| crystal | symmetry | case | functional | remark | result |
|---|---|---|---|---|---|
| HfTiMoPt | P4mm | - | DFT-PBEsol | - | elastic-constant Debye temperature T_D 299.9 K |
| Na4Be4AsP3 | I4mm | at 3 GPa | DFT-HSE06 | - | calculated E_g (direct) 2.259 eV |
| Sr2Ag2AsPO8 | Amm2 | +1% uniaxial strain along [010] | DFT-HSE06 | - | calculated bandgap 3.37 eV |
| V2Pd8NiRu | C2/m | uniaxial strain ε = +0.8% along [010] | r2SCAN+SOC | - | density of states N(E) averaged over approximately E_F ± 0.4 eV 1.054 states/eV per atom |
| La2STeH2 | P-3m1 | - | PET-OMAD-S (machine-learned potential) | - | volume per atom 19.6 Å³/atom |
| Rb2Ba2BiSb | P-4m2 | - | DFT-HSE06 | without LO-TO splitting | highest-frequency Γ mode without LO–TO splitting 109 cm^-1 |
| Cs3KRb2Au3F3 | Cm | - | DFT-PBEsol | without LO-TO splitting | highest-frequency Γ mode without LO–TO splitting 197 cm^-1 |
| NaPtPS4 | I4/mcm | - | PET-OMAD-S+D3(BJ) (machine-learned potential) | - | volume per atom 20.9 Å³/atom |
| CaCd2In | Fm-3m | - | DFT-PBEsol | - | volume per atom 23.3 Å³/atom |
| CsRbH4N2 | Pm | - | DFT-r2SCAN | - | Hill shear modulus 7.26 GPa; aggregate Young's modulus Y (VRH) 18.58 GPa; ν_H 0.280; isotropic aggregate V_P 2.757 km/s; v_t (polycrystal) 1.525 km/s |
| In5PBi2Sb2 | R3m | - | DFT-PBEsol | - | lowest zone-center optical phonon frequency (negative if imaginary) 19.05 cm^-1 |
| ScCdPt4 | F-43m | - | WC | doubtful: it includes the strain energy of another functional's geometry | ΔE_f -0.66 eV atom⁻¹ |
| TiNbAl6 | P4/mmm | - | WC | - | volume per atom 15.7 Å³/atom |
| LaPtCu4 | P-6m2 | - | DFT-r2SCAN | - | volume per atom 16.2 Å³/atom |
| Ti4O | Pm-3m | - | DFT-PBEsol | - | ΔE_f -1.18 eV atom⁻¹ |
| La3PSeS | C2 | - | r2SCAN+D4 | - | volume per atom 27.0 Å³/atom |